Ca₄MgNi₃H₁₂ (Im-3m) | DFT (r2SCAN) | incompressibility: 84 GPa
CoMn₄N₅ (I4/m) | DFT (r2SCAN) | incompressibility: 237 GPa
Hf₅Si₃ (P6₃/mcm) | DFT (r2SCAN) | incompressibility: 147 GPa
Ca₂Pt₆B (Fm-3m) | DFT (r2SCAN) | incompressibility: 171 GPa
In₃Se₂ (R-3m) | r²SCAN+rVV10 | incompressibility: 41 GPa
ScTiNbB₆ (P-6m2) | DFT (r2SCAN) | incompressibility: 252 GPa
K3Sr2P (P4/nmm) | DFT (r2SCAN) | incompressibility: 8 GPa
MgNiPdO₄ (P2/m) | r²SCAN+U | incompressibility: 133 GPa
MgTe9 (C2) | r²SCAN+rVV10 | incompressibility: 26 GPa
Cs₂Au₅In₈ (R-3m) | DFT (r2SCAN) | incompressibility: 34 GPa
TiAl₅ (P2/m) | DFT (r2SCAN) | incompressibility: 95 GPa
Mg₂IrTcO₆ (Pc) | DFT (r2SCAN) | incompressibility: 207 GPa
zirconium selenite (R-3) | r²SCAN+rVV10 | incompressibility: 18 GPa
LaFe₆Pt₂TlSb₂₄ (R-3) | DFT (r2SCAN) | incompressibility: 95 GPa
Tl₂PbS₂ (R-3m) | r²SCAN+rVV10 | incompressibility: 30 GPa
HfNiGe (F-43m) | DFT (r2SCAN) | incompressibility: 157 GPa
Ta7Fe9Sb8 (F-43m) | DFT (r2SCAN) | incompressibility: 177 GPa
Sc3BN (Imm2) | DFT (r2SCAN) | incompressibility: 103 GPa
Pb₂CrVO₇F (P2₁) | r²SCAN+U | incompressibility: 40 GPa
BiGaSe2 (R-3m) | r²SCAN+rVV10 | incompressibility: 64 GPa
ScPd₂Ge (Fm-3m) | DFT (PBEsol) | incompressibility: 146 GPa
wurtzite-derived Zn₃MoN₄ | DFT (r2SCAN) | incompressibility: 160 GPa
Rb₂PdP₂ (Cmcm) | r²SCAN+rVV10 | incompressibility: 26 GPa
Mo₅Si₂As (I4/mcm) | DFT (r2SCAN) | incompressibility: 240 GPa